{"compound": "orthorhombic SrAg2Al5", "space_group": "Immm", "method": "r2SCAN+D3(BJ)-ATM", "DOS near E_F (about ±0.4 eV) [states/eV per atom]": 0.272}
{"compound": "orthorhombic Ag5In3", "space_group": "Cmmm", "system": "Pt_Ag defect (site 1 of 3), 1/20 substitution", "method": "r2SCAN+SOC", "DOS near E_F (about ±0.4 eV) [states/eV per atom]": 0.309}
{"compound": "tetragonal Ru2GaP", "space_group": "P4/mmm", "system": "V_Ru^{0} defect, 32-site supercell", "method": "DFT (LDA)", "remark": "doubtful: the average over energy may be far from the value at the Fermi level itself, and can even change the other way", "DOS near E_F (about ±0.4 eV) [states/eV per atom]": 0.340}
{"compound": "orthorhombic CaMg2Pt", "space_group": "Pnma", "system": "In_Mg defect, 1/16 substitution", "method": "OFR2", "DOS near E_F (about ±0.4 eV) [states/eV per atom]": 0.471}